surface reaction Al(C<sub>2</sub>H<sub>5</sub>)<sub>3</sub>Cl(ads) + Ta(CH<sub>3</sub>)<sub>3</sub>Cl(ads) → Ta(C<sub>2</sub>H<sub>5</sub>)(CH<sub>3</sub>)<sub>3</sub>Cl(ads) + Al(C<sub>2</sub>H<sub>5</sub>)<sub>2</sub>Cl(ads) on Al-terminated Al<sub>3</sub>Ta(110) | harmonic transition-state theory on rev-vdW-DF2 (remark: this method missed its lab check on barriers; the barrier may be too low, as DFT didn't follow the whole path; a much lower path may exist; an earlier saddle may be higher) | log10 of the forward rate constant in s⁻¹ (200 °C, per site at unit coverages) -8.6 | log10 of the forward rate constant in s⁻¹ (300 °C, per site at unit coverages) -5.0 | log10 of the forward rate constant in s⁻¹ (400 °C, per site at unit coverages) -2.4 | log10 of the backward rate constant in s⁻¹ (300 °C, per site at unit coverages) 0.2
the reaction CH3CHCH* → CH2CHCH* + H* on Si-terminated hexagonal MoSi2(10-11) | harmonic transition-state theory on r2SCAN+rVV10//rev-vdW-DF2 (remark: the same calculation in rev-vdW-DF2 missed its lab check on barriers) | log10 of the forward rate constant in s⁻¹ (200 °C) 0.4 | log10 of the forward rate constant in s⁻¹ (300 °C) 2.5 | log10 of the forward rate constant in s⁻¹ (400 °C) 4.1 | log10 of the backward rate constant in s⁻¹ (300 °C, per site at unit coverages) 1.0
reaction C2H2* → 2 CH* on Si-terminated C54-TiSi2(111) | harmonic transition-state theory on RPBE//rev-vdW-DF2 | log10 of the forward rate constant in s⁻¹ (200 °C) -0.9 | log10 of the forward rate constant in s⁻¹ (300 °C) 1.6 | log10 of the forward rate constant in s⁻¹ (400 °C) 3.3 | log10 of the backward rate constant in s⁻¹ (300 °C, per site at unit coverages) 4.0 | log10 of the reaction probability per collision from the gas (300 °C) -0.3
reaction Al(CH3CH(CH2)CH3)2(iPr-amd)* → Al(CH3CH(CH2)CH3)2* + iPr-amd* on Al/Co-terminated CoAl(110), iPr-amd: N,N'-diisopropylacetamidinate | harmonic transition-state theory on RPBE//rev-vdW-DF2 (remark: the reactant is unbound in this method, so this means little) | log10 of the forward rate constant in s⁻¹ (200 °C) 12.6 | log10 of the forward rate constant in s⁻¹ (300 °C) 12.7 | log10 of the forward rate constant in s⁻¹ (400 °C) 12.9
Ti(NH<sub>3</sub>)Br<sub>2</sub>*-to-Ti(HBr)(NH<sub>2</sub>)Br* step over the N/Ti-terminated TiN(100) facet | harmonic transition-state theory on RPBE//rev-vdW-DF2 | log10 of the forward rate constant in s⁻¹ (200 °C) -2.4 | log10 of the forward rate constant in s⁻¹ (300 °C) 0.4 | log10 of the forward rate constant in s⁻¹ (400 °C) 2.3 | log10 of the backward rate constant in s⁻¹ (300 °C) 11.8
the reaction CH3CO* → CH3C* + O* on Mo(111) | harmonic transition-state theory on RPBE//rev-vdW-DF2 | log10 of the forward rate constant in s⁻¹ (200 °C) 6.7 | log10 of the forward rate constant in s⁻¹ (300 °C) 7.8 | log10 of the forward rate constant in s⁻¹ (400 °C) 8.6 | log10 of the backward rate constant in s⁻¹ (300 °C, per site at unit coverages) -0.6
H-transfer step from adsorbed W(OH)F<sub>4</sub> to the W(110) surface, W(OH)F<sub>4</sub>* → WOF<sub>4</sub>* + H* | harmonic transition-state theory on rev-vdW-DF2 (remark: this method missed its lab check on barriers) | log10 of the forward rate constant in s⁻¹ (200 °C) 7.2 | log10 of the forward rate constant in s⁻¹ (300 °C) 8.1 | log10 of the forward rate constant in s⁻¹ (400 °C) 8.8 | log10 of the backward rate constant in s⁻¹ (300 °C, per site at unit coverages) 0.7
the reaction H2* + I* → HI* + H* on Si-terminated TaSi2(10-12) | harmonic transition-state theory on optB88-vdW//rev-vdW-DF2 (remark: the same calculation in rev-vdW-DF2 missed its lab check on barriers; the surface itself rearranges) | log10 of the forward rate constant in s⁻¹ (200 °C, per site at unit coverages) -4.3 | log10 of the forward rate constant in s⁻¹ (300 °C, per site at unit coverages) -1.8 | log10 of the forward rate constant in s⁻¹ (400 °C, per site at unit coverages) -0.1
the reaction NH2* → NH* + H* on Rh(111) precovered with 6.0 NH per nm², 1.01 nm² cell | harmonic transition-state theory on rev-vdW-DF2 (remark: this method missed its lab check on clean surfaces' barriers) | log10 of the forward rate constant in s⁻¹ (200 °C) 1.5 | log10 of the forward rate constant in s⁻¹ (300 °C) 3.6 | log10 of the forward rate constant in s⁻¹ (400 °C) 5.1 | log10 of the backward rate constant in s⁻¹ (300 °C, per site at unit coverages) 2.9
RuCl4(ad) + SiH3(ad) → RuCl3(ad) + SiH3Cl(ad) on RuSi(110) (CsCl prototype, Ru/Si termination) | harmonic transition-state theory on rev-vdW-DF2 (remark: this method missed its lab check on barriers; the saddle is only one stage's, and another may be higher; DFT didn't follow the whole path) | log10 of the forward rate constant in s⁻¹ (200 °C, per site at unit coverages) 6.7 | log10 of the forward rate constant in s⁻¹ (300 °C, per site at unit coverages) 7.8 | log10 of the forward rate constant in s⁻¹ (400 °C, per site at unit coverages) 8.6 | log10 of the backward rate constant in s⁻¹ (300 °C, per site at unit coverages) 4.8
the reaction Ru(acac)2(CO)2* → Ru(CH3C(O)CHC(CH2)O)(acac)(CO)2* + H* on Ru(0001), acac: acetylacetonate | harmonic transition-state theory on RPBE//rev-vdW-DF2 (remark: the reactant is unbound in this method, so this means little) | log10 of the forward rate constant in s⁻¹ (200 °C) 13.0 | log10 of the forward rate constant in s⁻¹ (300 °C) 13.0 | log10 of the forward rate constant in s⁻¹ (400 °C) 13.1
dissociation of adsorbed SiH<sub>2</sub>F into adsorbed SiHF and an adsorbed H atom on Si-terminated PtSi(011) (axes b < a < c) | harmonic transition-state theory on RPBE//rev-vdW-DF2 | log10 of the forward rate constant in s⁻¹ (200 °C) 5.4 | log10 of the forward rate constant in s⁻¹ (300 °C) 6.5 | log10 of the forward rate constant in s⁻¹ (400 °C) 7.3 | log10 of the backward rate constant in s⁻¹ (300 °C, per site at unit coverages) 5.2
reaction cyclo[CCCHCHCH]* → CCHCHCHC* on Al/Rh-terminated RhAl(110) | harmonic transition-state theory on rev-vdW-DF2 (remark: this method missed its lab check on barriers) | log10 of the forward rate constant in s⁻¹ (200 °C) 4.0 | log10 of the forward rate constant in s⁻¹ (300 °C) 5.6 | log10 of the forward rate constant in s⁻¹ (400 °C) 6.7 | log10 of the backward rate constant in s⁻¹ (300 °C) 7.9
the reaction cyclo[C(CH2CH3)(SiCl2)CHCHCHCH]* → (EtCp)* + SiCl2* on Si-terminated NiSi2(111) | harmonic transition-state theory on RPBE//rev-vdW-DF2 | log10 of the forward rate constant in s⁻¹ (200 °C) -1.4 | log10 of the forward rate constant in s⁻¹ (300 °C) 1.2 | log10 of the forward rate constant in s⁻¹ (400 °C) 3.1 | log10 of the backward rate constant in s⁻¹ (300 °C, per site at unit coverages) -3.9
SiH<sub>2</sub>Cl<sub>2</sub>(ads) → SiHCl<sub>2</sub>(ads) + H(ads) on NiSi(111) with mixed Ni/Si termination | harmonic transition-state theory on optB88-vdW//rev-vdW-DF2 (remark: the same calculation in rev-vdW-DF2 missed its lab check on barriers) | log10 of the forward rate constant in s⁻¹ (200 °C) 8.9 | log10 of the forward rate constant in s⁻¹ (300 °C) 9.3 | log10 of the forward rate constant in s⁻¹ (400 °C) 9.7 | log10 of the backward rate constant in s⁻¹ (300 °C, per site at unit coverages) -0.8 | log10 of the reaction probability per collision from the gas (300 °C) -2.4
reaction NH3* + Br* → NH2* + HBr* on Si-terminated ZrSi2(021) (axes c < a < b) | harmonic transition-state theory on optB88-vdW//rev-vdW-DF2 (remark: the same calculation in rev-vdW-DF2 missed its lab check on barriers) | log10 of the forward rate constant in s⁻¹ (200 °C, per site at unit coverages) 0.0 | log10 of the forward rate constant in s⁻¹ (300 °C, per site at unit coverages) 2.2 | log10 of the forward rate constant in s⁻¹ (400 °C, per site at unit coverages) 3.8 | log10 of the backward rate constant in s⁻¹ (300 °C, per site at unit coverages) 9.2